[r²SCAN+rVV10] Na3SCl [R3c]: volume = 25.1 Å³ per atom
[r²SCAN+rVV10] YSc2Se3Cl3 [Pmmn]: density-of-states mass of the electrons = 3.77 mₑ, electron mass in the lightest direction = 1.33 mₑ, electron mass in the heaviest direction = 3.19 mₑ, electrons' distance to the next band at their edge = 0.02 eV, density-of-states mass of the holes = 1.48 mₑ, hole mass in the lightest direction = 0.32 mₑ